SnSi3 (space group Pmn21), (100) surface, 6.0 Å film, hydrogen-capped
functional: GGA-PBEsol
conduction band minimum below the vacuum level: 3.43 eV

monoclinic Ge3SSeTe(010) (space group Cm, no. 8), 10.0 Å film
functional: GGA-PBEsol
conduction band minimum below the vacuum level: 4.33 eV

monoclinic ordered Hf0.5Zr0.5O2(010) (space group P21/m, no. 11), 3.6 Å film
functional: GGA-PBEsol
conduction band minimum below the vacuum level: 2.57 eV

indium gallium selenide In5GaSe6, nanosheet
functional: GGA-PBE
remark: doubtful
conduction band minimum below the vacuum level: 4.53 eV